[r2SCAN] PbMgSeTe (space group R3m, rhombohedral), gold on the magnesium site, doped with 14.3% gold: theoretical largest Eg near the Fermi energy = 0.674 eV, theoretical ε(lowest unoccupied) − ε(highest occupied) = 0.000 eV
[PBEsol] TaMoC₂ (space group Imm2, orthorhombic), (100) slab, film thickness 8.8 Å: theoretical E_gap = 0.00 eV
[PBEsol] RuNi (space group R3̄m, rhombohedral): mean density of states in a window of roughly ±0.2 eV centred on EF = 1.431 states/eV per atom, ⟨vF⟩ = 3.463 10⁵ m/s
[PBEsol] Sr₂ZnTeO₆ (space group Fm3̄m, cubic): atomic volume = 12.5 Å³ per atom
[RPBE] monoclinic AlNbO₄ (remark: doubtful: it includes the strain energy of another functional's geometry): E_form = -2.58 eV atom⁻¹
[PBE] Sr₂F₃Cl (space group R3m, rhombohedral), (112̄0) slab, film thickness 6.3 Å: theoretical E_gap = 4.73 eV
[PBE] Sn₅Ge (space group P1, triclinic) (remark: doubtful): mean density of states in a window of roughly ±0.4 eV centred on EF = 0.106 states/eV per atom
[LDA] GeSi3O8 (space group Cmmm), Ag substituting for Si (site 2 of 2), 1 in 6 (remark: doubtful: it includes the strain energy of another functional's geometry): substitutional energy = 10.62 eV